{"compound": "monoclinic hafnium oxide", "system": "missing O atom complexed with an In-on-Hf substitution, on the O site with 3 Hf neighbours at a mean 2.08 Å, net spin 1 μB at charge +2 and 0 μB at charge +1", "method": "HSE06", "remark": "the host also self-traps holes; such energies were too low in their lab check", "vertical photoionization energy (hole release from charge +2) [eV]": 1.60}